Calculations on PF₃ adsorbed on the Mo(110) surface precovered with 3.4 × 10^14 I atoms/cm² (1.75 nm² cell) with rev-vdW-DF2 yield a shortest P–Mo bond length between adsorbate and surface of 2.34 Å and a longest F–P bond in the adsorbed species of 1.61 Å.
With RPBE, we obtain for PH₃/β-Mo₂N(001) (clean surface) (coverage 0.69 per nm², intact) (remark: the surface is metastable, as it has a lower form; at best metastable, as a reacted form is lower in r2SCAN+rVV10) a shortest bond from adsorbate P to surface Mo of 2.52 Å.